Calculated properties

| crystal | theory | remark | thermochemical threshold at 0 K [eV] |
|---|---|---|---|
| dissociation of an isolated YCl2Br molecule into YClBr and Cl⁻ upon capture of a free electron | r2SCAN-D4//ωB97X-D3(BJ) | not checked against measurements | 1.76 |
| the gas-phase ion-pair formation e⁻ + IrMe(CO)4 → Ir(CO)4⁺ + CH3⁻ + e⁻ | r2SCAN-D4//ωB97X-D3(BJ) | not checked against measurements | 9.41 |